| formula | space group | system | functional | remark | result |
|---|---|---|---|---|---|
| monoclinic Co7Ga3 | C2/m, No. 12 | (110) facet, 7.6 Å film | optPBE-vdW | - | net spin moment 0.84 μB per atom |
| monoclinic Ru2Ni6InSi15 | Cm, No. 8 | - | PBEsol | - | density of states within about 0.4 eV of the Fermi energy 0.266 states/eV per atom |
| Ba4Zn2In | R-3m | - | PBEsol | - | lowest zone-center optical phonon frequency (negative if imaginary) 43.16 cm^-1 |
| monoclinic Ca2Cu2Sn | C2/c, No. 15 | - | LDA | doubtful: it includes the strain energy of another functional's geometry | formation energy -0.36 eV/atom |